Calculated properties

ordered RhIn0.5Al0.5 [P4/mmm, no. 123] was studied in DFT-r2SCAN, where its magnetic moment equals 0.0 μ_B/atom. PrMg8Zn4 [I4/mmm, no. 139] was studied in DFT-r2SCAN (remark: 4f moments left out), where its magnetic moment equals 0.0 μ_B/atom. Within DFT-r2SCAN, TaCoSi [Pnma] is found to have a magnetic moment of 0.0 μ_B/atom. Within r²SCAN+rVV10, KErBr4 [P2/c, no. 13] (remark: 4f moments left out) is found to have a magnetic moment of 0.0 μ_B/atom. Within DFT-r2SCAN, CaZrNi2Si2 [P-3m1, no. 164] is found to have a magnetic moment of 0.0 μ_B/atom. Within r²SCAN+rVV10, BaHg3Bi2 [P6/mmm] is found to have a magnetic moment of 0.0 μ_B/atom. Within r²SCAN+rVV10, La4IrSe3 [Cmmm] is found to have a magnetic moment of 0.0 μ_B/atom. Within r²SCAN+rVV10, Ag24IrP7Te32 [P1] is found to have a magnetic moment of 0.0 μ_B/atom. Within B3LYP, Y8V7MoO32 [I-4, no. 82] (remark: the magnetic order is undecided) is found to have a magnetic moment of 0.0 μ_B/atom. InGaTe3 [Cc] was studied in DFT-r2SCAN, where its magnetic moment equals 0.0 μ_B/atom. ScIn7Al24P32 [P-43m] was studied in r²SCANh, where its magnetic moment equals 0.0 μ_B/atom. Within DFT-HSE06, Cu8Sn3GeS12 [P1, no. 1] is found to have a magnetic moment of 0.0 μ_B/atom. Ni4Pt5 [C2/m, no. 12] was studied in r²SCAN+rVV10, where its magnetic moment equals 0.6 μ_B/atom. Tb32GaPo31 [Pm-3m, no. 221] was studied in r²SCAN+rVV10 (remark: 4f moments left out), where its magnetic moment equals 0.0 μ_B/atom. Tl2NpF6 [Cmcm, no. 63] was studied in DFT-r2SCAN, where its magnetic moment equals 0.0 μ_B/atom. Within DFT-r2SCAN, PtTe5 [P2/m, no. 10] is found to have a magnetic moment of 0.0 μ_B/atom.